DFT results

Task: estimate the PBEsol result for IrNi2 (I4/mmm, #139).
Answer: volume 11.7 Å³ per atom